Simulation summary

Calculations on vulcanite CuTe [Pmmn] (r2SCAN structure, axes a < b < c) with r2SCAN + Boltzmann transport with a constant mean free path (remark: this method missed its lab check; without dispersion, so weakly bound layers or chains may lie too far apart; the lattice has imaginary phonons at 295 K in one or more functionals; so anisotropic that a polycrystal's value can lie far from the mean; numerically unsure, as it hardly conducts in one direction) yield a weak-field ordinary Hall coefficient at 295 K with the magnetic field along the a axis of -1.31 ×10⁻¹⁰ m³/C, an ordinary R$_H$ at 295 K (H ∥ b, low-field limit, negative if electron-like) of -2.85 ×10⁻¹⁰ m³/C, a R$_H$ (ordinary, B → 0, B ∥ c, T = 295 K, negative if electron-like) of 1.03 ×10⁻¹⁰ m³/C and a directional mean of the ordinary Hall coefficient for ω$_{cτ}$ ≪ 1 at 295 K (R$_H$ < 0 for electrons) of -1.04 ×10⁻¹⁰ m³/C.

Calculations on an O atom (bonded to 2 Ga and 1 Zn; 3.93 Å from the defect) at an O vacancy (charge +2; the missing O was bonded to 3 Ga and 1 Zn; nearest metals Ga at 2.1 Å, Ga at 2.3 Å, Ga at 2.8 Å, Zn at 2.9 Å and Ga at 3.1 Å) in amorphous GaZnO_x (Ga/Zn = 5/1) with LAK on r2SCAN geometries (remark: such values missed their lab check; a learned potential made the glass; includes a lasting rearrangement of the glass) yield a ¹⁷O QCC (C_Q) of 5.02 MHz.

Calculations on cyclo-CH(CH$_2$CH$_3$)CH$_2$CH$_2$CH$_2$CH$_2$_ads at the Co(0001) surface with RPBE//rev-vdW-DF2 (remark: the same calculation in rev-vdW-DF2 missed its lab check) yield an E$_{ad}$ (negative = bound) of 0.44 eV and a formation energy (reference species: CH$_4$(g), H$_2$(g)) of 6.11 eV.

With HISS, we obtain for an O vacancy with added 2 H near the interface of amorphous Al2O3 on amorphous SiO2 (2.1 Å into the amorphous Al2O3 from interface 1) (remark: one site in one model; an unsure charge correction; a lower structure may be missing; not checked against measurements) an energy of reaction for passivation, atoms referenced to H$_2$ molecules, Fermi energy at midgap of a-Al$_2$O$_3$ (negative = exothermic) of 0.37 eV.

Calculations on normal Hf-O bond near the interface of a-HfO$_2$ on a-In$_3$GaZn$_2$O$_8$ (1.7 Å into the amorphous HfO2 from interface 2, total charge 0, reaction: Hf-O + H2 → Hf-H + H-O) with r2SCAN + transition-state theory with a kT/h prefactor (remark: one path at one site in one model; not checked against measurements) yield a log10(k$_f$/s⁻¹) with zero-point energy correction at 125 °C of -1.0, a log10(k$_f$/s⁻¹) with zero-point energy correction at 400 °C of 4.9, a log10(k$_{rev}$/s⁻¹) with zero-point energy correction at 125 °C of 8.2 and a log10(k$_{rev}$/s⁻¹) with zero-point energy correction at 400 °C of 10.4.

With r2SCAN+rVV10, we obtain for rocksalt Al$_{0.67}$Sc$_{0.33}$N with O on 6.25% of the anion sites and compensating vacancies on 2.08% of the cation sites (zero stress, one Al$_{31}$Sc$_{16}$N$_{45}$O$_3$ special quasirandom structure (SQS)) a cell volume normalised by the number of cation sites of 18.67 Å3.

With r2SCAN+rVV10, we obtain for a surface Zn atom (bonded to H and 3 O; 1.4 Å below the adsorbate-free surface's top heavy atom) beside reacted SiH3(NiPr2) (split into C6H16NSi (on Ga and O) and H (on Zn)) on clean amorphous InGaZnO$_4$ surface (adsorbed at an areal density of 0.86/nm²) (remark: one small patch, and a learned potential made the glass; other products may be lower) an interatomic distance between bonded Zn and H atoms of 1.55 angstrom, a minimum bond distance r$_{min}$(Zn–O) of 1.93 angstrom and a Zn-O bond length (max) of 2.21 angstrom.

Calculations on extra H atom at an interstitial site near the amorphous Al$_2$O$_3$/amorphous InGaZn$_4$O$_7$ interface (d = 4.4 Å from interface 2 into a-InGaZn$_4$O$_7$, bonding: 1 O (q = +1), 1 In + 1 Zn (q = -1)) with DFT (r2SCAN) (remark: one site in one model; shallow levels aren't counted) yield a stable charge state across the a-InGaZn$_4$O$_7$ band gap of 1 e.